Calculated properties

GGA-PBE run on monoclinic HfMoCN [Pm] finished: density of electronic states g(E) within roughly 0.4 eV on either side of the Fermi level = 0.350 states/eV per atom
PET-OMat-S (machine-learned potential) run on trigonal Al₂B₂N₃As [P3m1] finished: C11 = 193.9 GPa, C12 = 222.7 GPa, C13 = 80.89 GPa, C33 = 450.5 GPa, C44 = 74.78 GPa
PET-OMat-S (machine-learned potential) run on monoclinic Be₅Fe₂Al₄ [C2/m], (001) plane strained biaxially by +2.4% finished: ΔE vs. the undeformed cell = 11.72 meV atom⁻¹, average in-plane stress (tensile positive) = 6.650 GPa
PET-OMat-S (machine-learned potential) run on SnI₂, free-standing 2D crystal (remark: without LO-TO splitting) finished: highest Γ-point phonon frequency = 139 cm⁻¹